DFT results

formula  space group  system  functional  result  experimental value
TiPtNiHg  I-4m2, no. 119  -  BEEF-vdW  mean atomic volume 15.9 Å³/atom  -
Ti2CoAl2  R3m, no. 160  -  SevenNet-0 (machine-learned potential)  bulk modulus 136 GPa  -
NbVB6  Cm, no. 8  -  MACE-MPA-0 (machine-learned potential)  lowest optical phonon frequency at Γ (imaginary shown as negative) 228.3 cm⁻¹  -
La3Y2GaO9  P3m1  -  DFT-HSE06  density 6.259 g/cc; nearest-neighbor distance averaged over all atoms 2.267 angstrom; cell length a 3.750 angstrom; cell parameter along the c axis 17.60 angstrom; mean distance between the gallium site and the 4 closest atoms 2.114 angstrom  -
TiTaO4  I-4m2  -  TPSS  density of states N(E) averaged over approximately EF ± 0.2 eV 0.637 states/eV per atom; spin polarization near EF 88.45 %; maximum local spin moment 0.658 μB  -
Pd2Sn  P6_3/mmc, no. 194  -  r2SCAN-L  mean atomic volume 17.1 Å³/atom  -
Cs2N3Br  P4/mbm, no. 127  -  DFT-PBEsol  GH 8.87 GPa; Young's modulus E in the Hill approximation 22.53 GPa; C11 28.20 GPa; C12 11.98 GPa; C13 9.64 GPa  -
MnCo  Pm-3m, no. 221  ε_[001] = +1.5%, uniaxial  DFT (LDA)  density of states N(E) averaged over approximately EF ± 0.2 eV 1.043 states/eV per atom; Fermi velocity averaged over the Fermi surface 2.868 10⁵ m/s; spin polarization near EF 76.18 %; maximum local spin moment 2.502 μB; magnetocrystalline anisotropy energy (MAE, easy axis positive) 0.016 meV atom⁻¹; MAE density (easy axis if positive) 0.237 MJ/m³  -
magnesium orthosilicate  P-3m1, no. 164  ε_[1-100] = -1.5%, uniaxial  DFT-HSE06  calculated band-gap energy 6.68 eV  unstrained Mg2SiO4 (forsterite, Pnma): band gap 8.4 eV (single crystal)
Ga4AlN2As3  R3m, no. 160  ε_[1-100] = +2%, uniaxial  DFT-r2SCAN  average lateral strain -0.614 %  -
VPt2SSe5  P3m1, no. 156  cell parameters taken from TaPt2SSe5  DFT-PBEsol  density of states N(E) averaged over approximately EF ± 0.2 eV 0.360 states/eV per atom; spin polarization near EF 64.36 %; maximum local spin moment 1.780 μB  -
NbCrN  P4/nmm, no. 129  ε_[110] = -0.5%, uniaxial  MACE-MPA-0 (machine-learned potential)  ΔE vs. the undeformed cell 0.376 meV atom⁻¹; uniaxial stress (tension positive) -2.122 GPa  -